Calculated properties

## clean Mo(110), surface Mo atom (bonded to 10 Mo, and to 2 C of the adsorbate; 0.2 Å above the adsorbate-free surface's top heavy atom; one of 2 alike) beside intact adsorbed MgCp2, adsorbed at an areal density of 0.89/nm²
r2SCAN on r2SCAN+rVV10 geometries results
remark: partly dissociated, with a bond stretched by over 18%
Bader charge of Mo (ground state): 0.27 e
Bader charge of Mo (with the core hole, counting its charge): -0.18 e